the ScGeSe(1 0 0) surface (P4/nmm, #129) (11.0 Å thick film) was studied in DFT-r2SCAN, where its ⟨d_NN⟩ equals 2.613 Å, its film thickness measured between the outermost atomic centers equals 9.938 Å and its smallest interatomic separation equals 2.506 Å.

Within DFT-r2SCAN, the Pd2Nb(1 1 0) surface (I4/mmm, #139) (7.1 Å thick film) is found to have a ⟨d_NN⟩ of 2.679 Å, a film thickness measured between the outermost atomic centers of 4.659 Å and a smallest interatomic separation of 2.673 Å.

The (001) surface of Hf5Ru6Sn (Immm) (13.6 Å film) was studied in DFT-r2SCAN, where its ⟨d_NN⟩ equals 2.721 Å, its film thickness measured between the outermost atomic centers equals 11.50 Å and its smallest interatomic separation equals 2.630 Å.

the Zn2Rh2Y(1 0 0) surface (P4/mbm, #127) (14.4 Å thick film) was studied in DFT-r2SCAN, where its ⟨d_NN⟩ equals 2.592 Å, its film thickness measured between the outermost atomic centers equals 12.97 Å and its smallest interatomic separation equals 2.464 Å.

the ZnSe(11-20) surface (R3m, #160) (8.0 Å thick film) was studied in DFT-HSE06, where its ⟨d_NN⟩ equals 2.405 Å, its film thickness measured between the outermost atomic centers equals 6.409 Å and its smallest interatomic separation equals 2.381 Å.

Within DFT-r2SCAN, the AgPd4O8(1 1 0) surface (C2/m, #12) (5.2 Å thick film) is found to have a ⟨d_NN⟩ of 1.978 Å, a film thickness measured between the outermost atomic centers of 3.808 Å and a smallest interatomic separation of 1.924 Å.

the NiAs-type TiS(11-20) surface (8.0 Å thick film) was studied in DFT-r2SCAN, where its ⟨d_NN⟩ equals 2.386 Å, its film thickness measured between the outermost atomic centers equals 6.853 Å and its smallest interatomic separation equals 2.297 Å.

Within DFT-PBEsol, a (100)-cut slab of Al2PdTi3 (approximately 10 Å in thickness, {110}-oriented in the parent tetragonal frame, gallium in place of the outermost aluminum) is found to have a ⟨d_NN⟩ of 2.646 Å, an out-of-plane distance between the outermost atoms of 7.585 Å and a nearest-neighbour distance from a substitution site to the rest of the slab of 2.662 Å.